DFT results

1. YRhIn₂ (#63), -0.8% biaxial strain in the (100) plane: r²SCAN lattice constant a 4.423 Å, lattice constant b 10.09 Å, lattice constant c 7.703 Å, density 8.140 g/cm³, mean distance to the nearest neighbour 2.760 Å, shortest distance from Y to its first shell of neighbours 2.835 Å
2. K3AlP2 (Ibam), +2.4% biaxial strain in the (001) plane: r2SCAN+D4 theoretical smallest direct gap 1.122 eV
3. BaPdGe₃ (#107), at 0.5 GPa: r²SCAN lowest optical phonon at the zone centre (negative if imaginary) 99.94 cm⁻¹
4. hexagonal La₂O₃: GGA-PBEsol shear modulus (Hill average) 43.86 GPa, Young's modulus (Hill average) 117.7 GPa, elastic constant C11 216.1 GPa, elastic constant C12 130.8 GPa, elastic constant C13 86.53 GPa
5. ScZr2ZnN (P4/mmm): GGA-PBEsol formation energy -0.97 eV/atom
6. HfPS (#129): SG4 (remark: without LO-TO splitting) highest zone-center phonon 380 cm-1
7. Cd₃PbSn₂Se₄Te₂ (#5): r2SCAN+SOC (remark: doubtful: it includes the strain energy of another functional's geometry) formation energy -0.46 eV/atom
8. Ca₂MgAsSb (#36), at 6 GPa: r²SCAN (remark: without LO-TO splitting) highest zone-center phonon 324 cm-1